| compound | case | theory | remark | harmonic wavenumber [cm^-1] |
|---|---|---|---|---|
| α-cristobalite SiO2(101) with 4.9 single silanols per nm² | band of the O-H stretch of hydrogen-bonded OH bonded to Si (one mode per cell) at the reacting site after the step O-H* + Hf(MeCp)2Me(OMe) → O-Hf(MeCp)Me(OMe)* + MeCpH, 1.6 nm² cell | DFT (PBEsol) | such values missed their lab check in r2SCAN+rVV10; the product may have lower forms | 2976 |